Simulation summary

With r²SCAN, we obtain for the 14 Ga atoms in amorphous phase of In-Ga-Zn-O with 3:1:1 cation stoichiometry (quenched sample no. 1, free of defects) (remark: such values missed their lab check; a learned potential made the glass) a mean absolute ⁷¹Ga quadrupolar coupling constant C_Q over all sites of 17.0 MHz, a mean absolute value of C_Q (eQV_zz/h) for ⁷¹Ga in the 6 GaO4 units of 16.2 MHz and a mean absolute value of C_Q (eQV_zz/h) for ⁷¹Ga in the 7 GaO5 units of 16.5 MHz.

With RPBE on r2SCAN geometries, we obtain for vacancy-mediated migration of Ag in WSi₂ (I4/mmm, No. 139) (substitutional on the W site, paired with V_W) (remark: not checked against measurements; an upper bound; activation energies built on it missed their lab check) an E_m in the (001) plane of 6.60 eV, an upper limit on the migration energy for diffusion in all three dimensions of 7.53 eV and a peak energy of the highest impurity–vacancy exchange step, measured from the most strongly bound impurity–vacancy pair of 2.81 eV.

With PBE0-D3(BJ), we obtain for the gas-phase reaction ZrMe2 → ZrMe + Me (remark: not checked against measurements; a ground state's spin is unsure) a ΔH_diss(298 K) of the bond of 297.3 kJ/mol and a reaction entropy ΔS_r (298 K, 1 bar) of 137 J/(mol K).

With r²SCAN, we obtain for Ta incorporated on the Zr sublattice in ordered Hf₀.₅Zr₀.₅O₂ (P2₁, No. 4) (alloy with ordered site occupancies) a Bader charge of the Ta atom in charge state +1 of 3.05 e, a Bader charge of the Ta atom in charge state 0 of 2.67 e and a Bader charge of the Ta atom in charge state -1 of 2.31 e.